Calculations on N substituting for O near the a-HfO₂/a-SiO₂ interface (site in the amorphous HfO₂ film, 1.3 Å off interface 1, CN = 3 (Hf)) with HSE06 hybrid DFT (remark: one site in one model; a metastable level; a nearby site is lower; a lower state of another sort isn't counted; includes a wider rearrangement of the stack; not converged with the cell's size; an unsure charge correction; this method missed its lab check; includes rebonding) yield a vertical charge transition level above the VBM of amorphous HfO₂ (charge +4 → +3) of 4.03 eV, an E_relax after vertical transition (+4 → +3) of 2.32 eV and a ΔQ (+4/+3) of 30.7 amu^½ Å.